Within DFT-r2SCAN, the (11-20) surface of Cu6InSn [P-6m2] (8.1 Å film) (remark: doubtful) is found to have a work function of 4.34 eV.

the CaNi2P4 (100) surface [Fddd, #70] (6.4 Å film) was studied in DFT (LDA), where its work function equals 4.51 eV.

The (110) surface of Co3CuAl4 [P4/mmm] (6.0 Å film) was studied in BEEF-vdW, where its work function equals 4.94 eV.

The (100) surface of Fr2WOCl5 [I4mm] (14.3 Å film) was studied in DFT-PBEsol (remark: doubtful: the cell isn't fully relaxed), where its work function equals 4.32 eV.

Within DFT-PBEsol, the WCr3 (110) surface [Fm-3m, #225] (4.1 Å film) is found to have a work function of 4.72 eV.

Within DFT-PBEsol, the Ta5Mo3 (010) surface [C2/m, #12] (6.4 Å film) is found to have a work function of 4.05 eV.

Within DFT-HSE06, the (010) surface of Pd3CuGa2 [Ibam] (19.7 Å film) is found to have a work function of 4.74 eV.

A film with its surfaces parallel to the (11-20) planes of Pt2Zn4AlSi (about 10 Å thick (on the ordered crystal's own axes), with Ni for the outermost Pt) was studied in DFT-PBEsol, where its work function equals 4.71 eV.

Within r2SCAN+rVV10, the TiPtNiZn (100) surface [I-4m2, #119] (5.7 Å film) is found to have a work function of 4.44 eV.

the TiTaIr2 (110) surface [P4/mmm, #123] (4.1 Å film) was studied in HISS, where its work function equals 4.47 eV.

Within DFT-r2SCAN, the (010) surface of Zr2NiSi2 [C2/m] (3.9 Å film) is found to have a work function of 4.19 eV.

the WGeAs (010) surface [C2/m, #12] (9.8 Å film) was studied in TASK, where its work function equals 4.71 eV.

The (110) surface of RhCoZnAl [F-43m] (4.1 Å film) was studied in DFT-r2SCAN, where its work function equals 4.47 eV.

Within optB88-vdW, a film with its surfaces parallel to the (010) planes of OsTe2 (about 13 Å thick, with S for the outermost Te) is found to have a work function of 4.89 eV.

Within DFT-HSE06, the N_C defect in a sheet of Sc4C2F3 (1 in 8) is found to have a work function of 3.45 eV.

the Ag2Te3 (001) surface [Immm, #71] (5.0 Å film) was studied in DFT-r2SCAN, where its work function equals 5.40 eV.

the Pd2CuIn (100) surface [I4/mmm, #139] (8.1 Å film) was studied in DFT-r2SCAN, where its work function equals 4.45 eV.

the Rh2PdZn3 (110) surface [P4/mmm, #123] (8.4 Å film) was studied in DFT-PBEsol, where its work function equals 4.84 eV.

The (001) surface of Au4Cu4Ge [I4/mmm] (5.7 Å film) was studied in HISS, where its work function equals 4.61 eV.

A freestanding sheet of NbMoS3Se [Pm, #6] (2 layers) was studied in DFT (LDA) (remark: doubtful), where its work function equals 6.08 eV.

Within rVV10, the (10-10) surface of ThNiAl [P-62m] (6.0 Å film) is found to have a work function of 3.24 eV.

the Ba2Pt6SiAs (11-20) surface [R-3m, #166] (10.0 Å film) was studied in DFT-r2SCAN, where its work function equals 4.26 eV.

Within DFT (LDA), the PdAu2 (11-20) surface [R-3m, #166] (4.3 Å film) is found to have a work function of 5.36 eV.

Within DFT-r2SCAN, the NiCuAl2 (110) surface [Fm-3m, #225] (10.3 Å film) is found to have a work function of 4.75 eV.

Within DFT (LDA), the Ti4VPd3 (110) surface [P4/mmm, #123] (10.2 Å film) is found to have a work function of 3.87 eV.

the Ta4Al2CN (11-20) surface [P-3m1, #164] (4.5 Å film) was studied in DFT-r2SCAN, where its work function equals 3.80 eV.

The (010) surface of MnFe4 [Fmmm] (5.9 Å film) was studied in AM05 (remark: doubtful), where its work function equals 4.67 eV.

Within mBEEF, the (100) surface of HfCoSi [I4/mmm] (3.7 Å film) is found to have a work function of 4.57 eV.

the HfZr2Cu (110) surface [P4/mmm, #123] (8.9 Å film) was studied in HISS, where its work function equals 3.91 eV.

A neutral Mn vacancy in a sheet of MnSbTe (36-atom cell) was studied in HSE03 (remark: doubtful: this k-mesh is coarse for a metal), where its work function equals 4.31 eV.

The (110) surface of Cr4Rh4Ni5 [I4/m] (19.4 Å film) was studied in DFT-PBEsol (remark: doubtful), where its work function equals 4.45 eV.

A film with its surfaces parallel to the (101) planes of EuAgSeF (about 11 Å thick, with S for the outermost Se) was studied in DFT-PBEsol (remark: doubtful), where its work function equals 3.58 eV.